First-principles data

Formula	System	Method	Remark	Quadrupole coupling C_Q of ¹⁷O [MHz]
low-density a-InGaZnO4 model with ρ = 5.24 g·cm⁻³	O atom (bonded to 3 Ga; 3.66 Å from the defect) at interstitial H (charge -1; as H on metal; nearest metals Ga at 1.5 Å, Zn at 2.7 Å, Ga at 2.8 Å, Ga at 3.0 Å and In at 3.0 Å)	HSE06 on r2SCAN geometries	such values missed their lab check; a learned potential made the glass; usually not the lowest form at this charge	6.29
a-In–Ga–Zn–O with cation ratio In:Ga:Zn = 1:3:2	O atom (bonded to 1 In, 1 Ga and 1 Zn; 3.92 Å from the defect) at interstitial H (charge -1; as H on metal; nearest metals Zn at 1.8 Å, In at 1.8 Å, Ga at 2.6 Å, Zn at 2.9 Å and Zn at 3.0 Å)	LAK on r2SCAN geometries	such values missed their lab check; a learned potential made the glass; usually not the lowest form at this charge; the sign means little, as η is near 1	-3.99